Formula  Case  Theory  Remark  Impurity segregation energy with respect to the substitutional position in bulk Mo (negative = attractive) [eV]
Al at the Mo Σ3 (111) symmetric tilt GB with [11̄0] tilt axis (bcc)  substitutional at the most open Mo site, one solute per 0.69 nm²  r²SCAN  this method missed its lab check  -0.24